DFT results

r2SCAN run on Mn2Al2Si [No. 129], (113) surface plane finished: work function = 4.61 eV
r2SCAN run on Sc2OsGa [No. 225], (111) surface plane finished: work function = 3.66 eV
r2SCAN run on Co3ZnN [Pm-3m], (111) surface finished: work function = 5.24 eV
r2SCAN run on AcB2C [No. 166], (0001) surface plane finished: work function = 2.38 eV
r2SCAN run on La3CBi [No. 65], (110) surface plane finished: work function = 2.91 eV
r2SCAN run on C15 TiCr2, (100) surface plane, without spin polarization finished: work function = 4.00 eV
r2SCAN run on Pt3Au [No. 164], (0001) surface plane finished: work function = 5.44 eV
r2SCAN run on ZrAsP [No. 12], (20-1) surface plane finished: work function = 5.26 eV